Calculated properties

Crystal	Space group	Functional	Computed bandgap [eV]
Fr<sub>3</sub>GeS<sub>3</sub>	C2/m	HSE06 hybrid DFT	2.87
NbV3Se2S6	Pmm2	HSE06 hybrid DFT	0.58